First-principles data

trigonal zinc sulfide (space group P3m1, no. 156) by DFT (r2SCAN) (remark: signs depend on the cell's orientation) -> d15 coefficient -2.3 pC/N, d22 coefficient -0.6 pC/N, d31 coefficient -0.8 pC/N, d33 coefficient 1.6 pC/N